Formula, Case, Functional, Remark, "Segregation energy from the ninth atomic layer to the top atomic layer, with that site's H gone to the gas as ½ H2 (negative if favourable) [eV]"
H-terminated Si(001)-(2×1) under −3.0% biaxial strain, "neutral Bi atom on Si's site, 2.22 nm² supercell", RPBE//r2SCAN+rVV10, "r2SCAN+rVV10 missed its lab check; a state is metallic, and so sensitive to the k-mesh", -1.95